First-principles data

## 4H-SiC in P6₃mc, #186, vacant C site (Va_C), 4H polytype, quasi-cubic carbon site, -1 charge state, spin-1/2, approximately Cs symmetry
DD-PBE0 on HSE06 geometries results
net unpaired spin on all carbon atoms combined: 0.30 electrons
net unpaired spin on all silicon atoms combined: 0.70 electrons